GGA-PBEsol predicts that the (11-20) facet of CuPt-ordered GaAs0.5Sb0.5 (6.3 Å film) (remark: doubtful) has a density of states N(E) averaged over approximately E_F ± 0.2 eV of 0.078 states/eV per atom.
DFT-LDA gives As substituting for Se (site 3 of 6) in NbWSSe3 (No. 156) (16.7% As) a density of states N(E) averaged over approximately E_F ± 0.4 eV of 0.598 states/eV per atom.
PBE+D3 predicts that the (11-20) facet of Al4BiAs2Sb (No. 160) (10.7 Å film) (remark: doubtful: it includes the strain energy of another functional's geometry) has a surface energy σ of 0.7 J m-2.
GGA-PBE predicts that the (100) surface of Ge4Si (C2/m) (17.1 Å film, hydrogen-capped) (remark: doubtful: it includes the strain energy of another functional's geometry) has a surface formation energy with respect to the bulk and H2 molecules of 0.429 J m-2.